DFT results

Crystal; Symmetry; Theory; Mean atomic volume [Å³ per atom]
monoclinic IrBa6N; C2/m; r2SCAN+rVV10; 43.8